DFT results

ωB97X-D3(BJ) run on prereaction complex for gas-phase formation of IrHCl3I from IrCl3 and HI by oxidative addition (OA), triplet electronic state finished: I-H bond length (bond that breaks during the reaction) = 1.62 angstrom, I-H MBO (bond broken on reaction) = 0.95, separation of the iridium and iodine atoms between which the reaction forms a bond = 2.60 angstrom, Ir-I Mayer bond order (bond formed by the reaction) = 0.60, separation of the iridium and hydrogen atoms between which the reaction forms a bond = 3.26 angstrom, Ir-H Mayer bond order (bond formed by the reaction) = 0.00
r²SCAN on HSE06 geometries run on corundum (aluminum(III) oxide), Mo on the Al site, charge +2, spin 1/2, about C1 symmetry, nucleus: Al with 6 O at 1.80 to 2.06 Å, 2.89 Å from the atom with the most spin finished: ²⁷Al quadrupolar coupling constant = -3.13 MHz, N↑ − N↓ in the atom's Voronoi cell = 0.005 electrons
transition-state theory on r²SCAN+rVV10 run on amorphous LaAlO3, reaction Al-O + CH3OH → Al-OCH3 + H-O of one molecule with one Al-O bond, at one 1.81 Å bond picked as typical, with the attacked Al bonded to 4 O, and the leaving O to 2 Al and 2 La at angles of 94°, 97° and 158° to the bond (remark: not checked against measurements; a learned potential made the glass; other bonds change too; the search is unsure in glasses with a metal; includes the molecule's move from another atom, where it may react more easily; rough, as the saddle's unstable mode wasn't resolved; the attacked bond doesn't fully break; no tunnelling or back reaction) finished: lg k at 400 °C (rate constant k in s⁻¹, reactant molecule already beside the bond) = 5.2, lg k at 900 °C (rate constant k in s⁻¹, reactant molecule already beside the bond) = 8.7
DFT-PBEsol run on (101)-oriented alpha-cristobalite SiO2 with 4.9 Q3 Si-OH surface sites per nm², band of the umbrella of CH3 bonded to O (3 modes per cell) at the reacting site before the step O-Hf(OMe)3* + H2S → O-Hf(OMe)2(SH)* + MeOH (earlier: Hf(OMe)4 monomer binds at O-H and loses OMe as MeOH), computational cell 1.6 nm² in area (remark: not checked against measurements) finished: IIR per cell (E ⊥ surface) = 0.3 km/mol
DFT-HSE06 run on P on Si's site with added H near the interface of nitrided SiO2 on the polar faces of 4H-SiC, 5.8 Å into 4H-SiC from interface 1, Si face (0001) of 4H-SiC against nitrided SiO2 (remark: one site in one model; the passivant doesn't stay bonded at the defect; not checked against measurements) finished: hydrogen binding energy (> 0 if bound) relative to the interstitial 4.9 Å within 4H-SiC, EF at the VBM of 4H-SiC = -0.36 eV
LAK on r²SCAN geometries run on In-Ga-O in the amorphous phase (In:Ga at. ratio 1:1), O atom (bonded to 2 In and 2 Ga at 1.89 to 2.28 Å), pristine structure from quench run 8 (remark: such values missed their lab check; a learned potential made the glass) finished: ¹⁷O quadrupolar coupling constant C_Q = -2.75 MHz
ωB97M-V/SMD//B3LYP-D4 run on Si–O bond cleavage in SiF3-OSiH3 (a cluster model of SiO2) by F⁻ in aqueous solution, 6 additional explicit water molecules, 1 M etchant, associative mechanism (remark: this method missed its lab check; no saddle was found, so a constrained structure stands in for it) finished: free energy of the Si–F bond-forming transition state TS1 relative to the isolated reactants at 25 °C = 15.2 kJ mol⁻¹
r²SCAN-D4//ωB97X-D3(BJ) run on reactant complex of the gas-phase abstraction Cu(P(CH3)3)Cp + Cl → Cu(P(CH2)(CH3)2)Cp + HCl, in the doublet electronic state (remark: not checked against measurements) finished: ΔH_298 with respect to the isolated reactants = -248.3 kJ mol⁻¹
DFT-HSE06 run on V_O defect in the interface region of a-La2O3 on a-SiO2, interface 1, depth 4.9 Å into a-La2O3, 4 lanthanum neighbors (remark: one site in one model; includes a wider rearrangement of the stack; not converged with the cell's size; a lower structure may be missing; this method missed its lab check) finished: U_eff (q = +1) = 0.17 eV
r²SCAN ΔSCF on r²SCAN+rVV10 geometries run on a-HfO2 (6.7 OH/nm²), C atom (in C4H13HfN2O; bonded to 3 H and N; one of 4 alike) of the adsorbed product of the step O-Hf(NMe2)3* + H2O → O-Hf(NMe2)2(OH)* + HNMe2 (earlier: Hf(NMe2)4 binds at O-H and loses NMe2 as HNMe2), surface coverage 0.84 nm⁻² (remark: its lab check passed, but had no case like this; one small patch, and a learned potential made the glass; the product may have lower forms) finished: C 1s core ionization energy (relative to the vacuum level of the surface with no adsorbate, calibrated using one experimental peak) = 290.00 eV
rev-vdW-DF2 run on adsorbate-free Ru(0001), band of the C-C stretch of CH bonded to two C and Ru (mixed with the bend of CH bonded to two C and two Ru; the 2nd highest in wavenumber of 4 such; one mode per cell) at the reacting site after the step RuCp2 → C10H9Ru* + H* (RuCp2 dissociates at a C-H bond of a ring), computational cell 1.0 nm² in area (remark: such values missed their lab check in r2SCAN+rVV10; the product may have lower forms) finished: harmonic vibrational wavenumber ν̃ = 1271 1/cm
DFT-PBEsol run on Gd-substituted Pbca HfO2 (antipolar orthorhombic), Gd/(all cations) = 6.25%, compensating O vacancy site fraction = 1.56%, coherent with the (001) plane of the polar phase at -2% biaxial strain, in its own most stable orientation, one SQS supercell (Hf30Gd2O63) (remark: not checked against measurements) finished: shortest axis of the pseudocubic unit cell = 4.935 angstrom, middle pseudocubic lattice parameter = 5.142 angstrom, longest pseudocubic lattice parameter = 5.251 angstrom
RPBE run on 2H-MoS2 (space group P63/mmc), N on S's site next to Ta on Mo's site, 2H polytype, at the measured lattice, charge -1, Cs symmetry, local vibrational mode: the highest of 3, mainly a stretch of Ta-N finished: ω_harm = 586 1/cm
r²SCAN+rVV10 + harmonic transition-state theory on rescaled rev-vdW-DF2 geometries and vibrations run on out-diffusion of nitrogen at the (0001) face of titanium, N areal density 1.9 nm⁻², from the energetically preferred site 2.15–4.3 Å below the surface to that in the top 2.15 Å (remark: the same calculation in rev-vdW-DF2 missed its lab check; magnetic, but relaxed without spin) finished: rate constant at 200 °C expressed as log₁₀(k/s⁻¹) = -11.9, rate constant at 300 °C expressed as log₁₀(k/s⁻¹) = -7.5, rate constant at 400 °C expressed as log₁₀(k/s⁻¹) = -4.4
LAK on r²SCAN geometries run on In-Ga-O in the amorphous phase (In:Ga at. ratio 1:2), Ga atom (bonded to 6 O at 1.95 to 2.22 Å), pristine structure from quench run 7 (remark: such values missed their lab check; a learned potential made the glass) finished: ⁷¹Ga C_Q = 11.7 MHz
HSE06+D3(BJ) run on O vacancy near the interface of amorphous HfO2 on monolayer WSe2, 6.3 Å into the amorphous HfO2 from interface 1, total charge 0, reaction: among the atoms of the O vacancy + H2, a step that breaks Hf-O, Hf-O, Hf-O and Hf-H and forms Hf-H and Hf-O (remark: one path at one site in one model; not checked against measurements) finished: FS energy referenced to the separated reactants, neutral site and gas-phase H2 = -1.39 eV
HSE06 on r²SCAN geometries run on amorphous oxide with a metal composition of In:Ga:Zn = 1:1:4, H atom (of a hydroxyl; nearest O at 0.992 and 1.84 Å; its O has Zn at 1.99 Å (which has 4 O), Ga at 2.01 Å (4 O), Zn at 2.25 Å (4 O)) at interstitial H (charge +1; as a hydroxyl; nearest metals Zn at 2.4 Å, Ga at 2.4 Å, Zn at 2.6 Å, In at 2.7 Å and Ga at 3.3 Å) (remark: such values missed their lab check, which had only other elements; a learned potential made the glass; includes a lasting rearrangement of the glass) finished: ²H NMR quadrupolar coupling parameter C_Q = 0.217 MHz, electric-field-gradient (EFG) asymmetry η = 0.09
DFT-r2SCAN run on anatase TiO2 (space group I41/amd), Bi on Ti's site, charge -1, atom: Bi with 6 O at 2.17 to 2.30 Å, part of the defect finished: ground-state Bader charge of Bi = 2.10 e
ωB97M-V/SMD//B3LYP-D4 run on the aqueous oxidation of the Ge-H bond of Ge(SiH3)3-H (a cluster model of SiGe) by H2O2 with HCl, 3 further explicit waters, etchant at 1 mol/L, its parts already together, one-step oxidation (remark: this method missed its lab check; ωB97M-V's barriers for Ge and SiGe are far above those from measured etch rates) finished: in vacuo electronic energy contribution to the free energy of activation at 25 °C = 53.0 kJ mol⁻¹, contribution of implicit solvation to the free energy of activation at 25 °C = 28.9 kJ mol⁻¹, ZPE correction to the activation free energy at 25 °C = -6.9 kJ mol⁻¹, thermal enthalpy term ΔH‡_therm of the Gibbs energy of activation at 25 °C = 3.1 kJ mol⁻¹, activation entropy term −TΔS‡ at 25 °C = 47.1 kJ mol⁻¹
RPBE on r²SCAN geometries run on Nb4N3 (space group I4/mmm), Re diffusing by the vacancy mechanism, substitutional on the Nb site, paired with V_Nb (remark: the same calculation in r2SCAN missed its lab check) finished: activation energy of diffusion at a fixed vacancy concentration = 3.32 eV
optB88-vdW//rev-vdW-DF2 run on cyclo[CCH2CH2CHCHCH2CH2CH] adsorbed on Ir(111) precovered with 3.7 N per nm², 1.61 nm² cell (remark: the same calculation in rev-vdW-DF2 missed its lab check on clean surfaces) finished: formation energy ΔEf with respect to gaseous CH4 and H2 = 6.52 eV
harmonic transition-state theory on optB88-vdW//rev-vdW-DF2 run on decomposition of chemisorbed or physisorbed CH3CH2C to surface-bound CH3CHC and H on Si/Ti-terminated Ti5Si3(0001) (remark: the same calculation in rev-vdW-DF2 missed its lab check on barriers; the program warned about an electronic state; the barrier may be too low, as DFT didn't follow the whole path) finished: log10(kf/s⁻¹) at 200 °C = 5.8, log10(kf/s⁻¹) at 300 °C = 7.1, log10(kf/s⁻¹) at 400 °C = 8.1, base-10 logarithm of the per-site reverse rate constant in s⁻¹ at 300 °C and unit coverages = -0.5
DFT-r2SCAN run on cubic diindium trioxide, interstitial O adjacent to Si on the In site, charge -1, C1 symmetry, local vibrational mode: the highest of 6 found about its light atoms, mainly a stretch of Si-O (remark: further local modes may be missing) finished: fraction of the mode's kinetic energy localized on the defect's O atom = 0.70, fraction of the mode's kinetic energy localized on the defect's Si atom = 0.23, mode kinetic energy fraction on O at 1.66 Å from the defect's Si = 0.03, angle between ⟨110⟩ and the displacement of the defect O atom = 18 deg
HSE06 (partly with r²SCAN force constants) + T-matrix run on carbon (space group Fd-3m), Al on a lattice site, charge state +1, 2 unpaired electrons (remark: not checked against measurements; leaves out scattering by the defect's spin or reorientation; rough, as its spin state depends on the k-points) finished: first (lowest) phonon-scattering resonance frequency, from phase shifts, whether sharp or broad = 10 THz